Simulation summary

Calculations on a Nb_Hf-F_i pair in m-hafnium oxide (charge +1, spin 1/2, about C1 symmetry, nucleus: Hf with 7 O at 2.06 to 2.27 Å and 1 F at 2.23 Å, 2.2 Å from the atom with the most spin) with PBEsol on HSE06 geometries yield a Voronoi atomic spin population ρ of -0.001 electrons.